Task: estimate the DFT-PBEsol result for a zirconium atom occupying a strontium lattice site in SrY₃Zn₄ (P4/mmm, tetragonal) (on 1 of 4 sublattice sites).
Answer: ΔE_sub -0.19 eV

Q: What does r2SCAN+SOC give for a (11-20) slab of VPdS₂ (P-6m2, hexagonal) (7.7 Å thick layer)?
A: The work function Φ is 4.68 eV.

Q: What does PET-OMAD-S+D3(BJ) (machine-learned potential) give for YAsS₄ (P-1, triclinic)?
A: The ΔE_f is -0.98 eV per atom.

Q: What does DFT-r2SCAN give for Mg₃MnN₃ (Cmcm, orthorhombic)?
A: The length of lattice vector a is 7.752 Å, the lattice parameter b is 9.627 Å and the unit-cell parameter c is 4.320 Å.

Task: estimate the DFT-PBEsol result for a neutral potassium-on-gold antisite defect in KNa₂Au₃P₂ (R-3m, rhombohedral) (32-atom supercell).
Answer: calculated energy separation between the highest filled and lowest empty states 0.000 eV

Q: What does HSE03 give for a neutral palladium self-interstitial in LaPd₆Bi (P4/mmm, tetragonal) (32-atom supercell)?
A: The D(E) averaged from about 0.4 eV below to about 0.4 eV above E_F is 0.318 states/eV per atom.

Q: What does optPBE-vdW give for F substituting for B in AlB2-type NbB2 (P6/mmm) (1 in 16)?
A: The D(E) averaged from about 0.4 eV below to about 0.4 eV above E_F is 0.287 states/eV per atom.

Q: What does DFT-HSE06 give for a (110) slab of YFeF₆ (Fm-3m, cubic) (8.7 Å thick layer)?
A: The calculated energy gap is 1.20 eV.

Q: What does DFT-HSE06 give for the (001) surface of La2GaTe (Cmcm) (13.1 Å film)?
A: The D(E) averaged from about 0.2 eV below to about 0.2 eV above E_F is 0.585 states/eV per atom.

Q: What does HSEsol+SOC give for the (100) surface of Ir2PdSi2 (P4/mbm) (10.5 Å film)?
A: The calculated energy gap is 0.00 eV.

Q: What does DFT-r2SCAN give for a (11-20) slab of Hf₂CSe (P6₃/mmc, hexagonal) (6.8 Å thick layer)?
A: The work function Φ is 3.79 eV.

Q: What does DFT-r2SCAN give for a (010) thin film of MgZrNi₂ (thickness: approx. 10 Å, indexing: ordered cell, substitution: In for outermost Mg)?
A: The work function Φ is 4.08 eV.

Q: What does MACE-MPA-0 (machine-learned potential) give for TiMo₃W₂PtAl (Pm, monoclinic)?
A: The mean atomic volume is 15.7 Å³/atom.

Q: What does DFT-PBEsol give for a neutral gold vacancy in RbKAuP (Amm2, orthorhombic) (32-site supercell, all Δμ = 0 relative to the elemental phases) (remark: doubtful)?
A: The defect formation enthalpy ΔH_f is 1.80 eV.

Task: estimate the HSEsol result for a sulfur atom occupying a tellurium lattice site (site 3 of 4) in Hg₂Zn₃SeTe₄ (Cm, monoclinic) (on 1 of 12 sublattice sites).
Answer: calculated largest eigenvalue gap in the neighborhood of the Fermi level 0.414 eV and calculated energy separation between the highest filled and lowest empty states 0.414 eV

Q: What does DFT-HSE06 give for a (11-20) slab of CoNiCu₂ (P-6m2, hexagonal) (4.9 Å thick layer) (remark: doubtful: the cells may be in different spin or electronic states, so their differences needn't come from the stated change)?
A: The net spin moment is 0.72 Bohr magnetons per atom.

Task: estimate the r2SCAN+SOC result for Hf substituting for Li in LiZr3 (I4/mmm) (1 in 8) (remark: doubtful: it includes the strain energy of another functional's geometry).
Answer: ΔE_sub -0.81 eV

Q: What does DFT-r2SCAN give for a neutral Rh vacancy (site 2 of 2) in WMoRh2 (Pmm2) (32-atom cell, from the pure elements)?
A: The defect formation enthalpy ΔH_f is 3.40 eV.

Task: estimate the r2SCAN-L result for Y2ScC (C2/c) (remark: doubtful: it includes the strain energy of another functional's geometry).
Answer: ΔE_f -0.28 eV per atom

Task: estimate the MS1 result for a (001) slab of vanadium tetraphosphide (C2/c, monoclinic) (5.4 Å thick layer).
Answer: D(E) averaged from about 0.2 eV below to about 0.2 eV above E_F 0.358 states/eV per atom

Task: estimate the r2SCAN+rVV10 result for BiInMn2O6 (R3).
Answer: maximum atom-resolved spin moment 3.961 Bohr magnetons

Task: estimate the DFT-r2SCAN result for a (001) slab of IrRh₂ (I4₁/amd, tetragonal) (22.8 Å thick layer).
Answer: calculated energy gap 0.00 eV

Task: estimate the DFT-r2SCAN result for a neutral calcium vacancy in Sr₂CaMoN₄ (Pmn2₁, orthorhombic) (32-site supercell, all Δμ = 0 relative to the elemental phases).
Answer: defect formation enthalpy ΔH_f 6.01 eV

Task: estimate the DFT-PBEsol result for BeAg2SnSe4 (I-42m).
Answer: length of lattice vector a 5.545 Å, unit-cell parameter c 12.40 Å, mass density 5.745 g/cm3, mean distance to the closest neighbouring atom 2.380 Å and average distance between Ag and its 4 nearest neighbours 2.594 Å

Task: estimate the r2SCAN+D3(BJ) result for YAgAl (P3m1, trigonal).
Answer: D(E) averaged from about 0.4 eV below to about 0.4 eV above E_F 0.497 states/eV per atom

Task: estimate the WC result for a (100) slab of CsHg₂InSe₄ (I222, orthorhombic) (13.7 Å thick layer).
Answer: CBM depth below vacuum 3.43 eV

Task: estimate the DFT-r2SCAN result for the (001) surface of PtBiSb (P213) (9.9 Å film).
Answer: D(E) averaged from about 0.2 eV below to about 0.2 eV above E_F 0.367 states/eV per atom

Q: What does rev-vdW-DF2 give for a neutral zirconium vacancy (site 3 of 3) in HfZr₃Sb₂As₂ (P3m1, trigonal) (32-site supercell, all Δμ = 0 relative to the elemental phases) (remark: doubtful: it includes the strain energy of another functional's geometry)?
A: The defect formation enthalpy ΔH_f is 2.70 eV.

Task: estimate the DFT-HSE06 result for a neutral Sn vacancy (site 2 of 3) in MgLa2Sn8 (P4/mmm) (33-atom cell, from the pure elements) (remark: doubtful: it includes the strain energy of another functional's geometry).
Answer: defect formation enthalpy ΔH_f 0.86 eV

Task: estimate the DFT-r2SCAN result for a neutral rhodium-on-platinum antisite defect (4-fold site) in Ca₂RhPt₃Sn₄ (P-4m2, tetragonal) (30-atom supercell).
Answer: average outward displacement of the defect's nearest neighbors -0.043 Å and greatest distance moved by any host atom 0.044 Å

Task: estimate the DFT-HSE06 result for a sodium atom occupying a rubidium lattice site in RbSn₂Br₅ (Fmmm, orthorhombic) (on 1 of 4 sublattice sites).
Answer: ΔE_sub 0.96 eV

Task: estimate the r2SCAN+rVV10 result for a (100) slab of Ni₄Cu₃Zn (I4/mmm, tetragonal) (5.9 Å thick layer) (remark: doubtful: the cells may be in different spin or electronic states, so their differences needn't come from the stated change).
Answer: work function Φ 5.06 eV